Within PET-OMAD-S (machine-learned potential), cubic Cs2NbI6 [Fm-3m] (remark: without LO-TO splitting) is found to have a highest zone-center phonon of 182 cm⁻¹.

cubic MgZr3As [Pm-3m] was studied in MACE-MPA-0 (machine-learned potential), where its longitudinal speed of sound in a polycrystal equals 4.980 km/s, its transverse speed of sound in a polycrystal equals 2.484 km/s and its elastic Debye temperature equals 281.5 K.

Within GGA-PBEsol, tetragonal CaFeAgSi2 [I-4m2] (remark: not the ground state) is found to have a volume of 16.9 Å³ per atom.

Within PBEsol+DMFT, cubic HfMnIrSn [F-43m] is found to have a theoretical band gap of 0.00 eV.